When α-BiI in C2/m (started as C2/m (form 2)) is calculated with r2SCAN+D3(BJ) (remark: doubtful: it includes the strain energy of another functional's geometry), the energy per atom referenced to form 1 in space group C2/m is 0.880 meV/atom.